{"formula": "ZnY2GeO6", "sg": "R-3", "xc": "DFT-PBEsol", "elastic constant C33 [GPa]": 204.8, "elastic constant C44 [GPa]": 38.49, "Poisson's ratio (Hill average)": 0.348, "longitudinal speed of sound in a polycrystal [km/s]": 5.787, "transverse speed of sound in a polycrystal [km/s]": 2.792, "elastic Debye temperature [K]": 418.7}
{"formula": "ordered La2Pt2Mg0.5Cd0.5", "sg": "C2/m", "xc": "PET-MAD-S 1.6 (machine-learned potential)", "volume [Å³ per atom]": 24.0}
{"formula": "Ru3Si2", "sg": "P-3m1", "xc": "PET-OMAD-S (machine-learned potential)", "formation energy [eV per atom]": -0.36}
{"formula": "Ag2Sr2Se3", "sg": "C2/m", "xc": "DFT-PBEsol", "volume [Å³ per atom]": 24.8}
{"formula": "AlInZnS4", "sg": "I-4", "case": "+3% biaxial strain in the (100) plane", "xc": "DFT (r2SCAN)", "static dielectric constant": 8.4}
{"formula": "ordered In0.5Al0.5P0.5Sb0.5", "sg": "R3m", "xc": "SevenNet-0 (machine-learned potential)", "remark": "without LO-TO splitting", "highest zone-center phonon frequency [cm⁻¹]": 402}
{"formula": "Ta2SrK2O7", "sg": "I4/mmm", "case": "at 9 GPa", "xc": "DFT (r2SCAN)", "change in volume [%]": -6.602}
{"formula": "ordered Cd0.5Hg0.25Zn0.25S", "sg": "R3m", "case": "+1% uniaxial strain along [1-100]", "xc": "PET-OMat-S (machine-learned potential)", "energy relative to the unstrained cell [meV/atom]": 0.399, "uniaxial stress, positive in tension [GPa]": 0.517}
{"formula": "3C-SiC", "sg": "F-43m", "case": "+0.5% biaxial strain in the (111) plane", "xc": "DFT (r2SCAN)", "energy relative to the unstrained cell [meV/atom]": 0.953, "mean in-plane stress, positive in tension [GPa]": 3.036}
{"formula": "Ta2YLaO8", "sg": "P2", "case": "-1.2% biaxial strain in the (001) plane", "xc": "hybrid DFT (HSE06)", "calculated smallest direct gap [eV]": 5.870}
{"formula": "PtRu2W", "sg": "P4/mmm", "xc": "SevenNet-0 (machine-learned potential)", "remark": "without LO-TO splitting", "highest zone-center phonon frequency [cm⁻¹]": 132}
{"formula": "MgCaSr2O4", "sg": "I-4m2", "xc": "rigid-ion Morse (force field)", "remark": "doubtful: the cell and its end members may not have kept one structure", "energy of mixing from SrCaO2 and SrMgO2 in the I41/amd structure [meV/atom]": 18.65}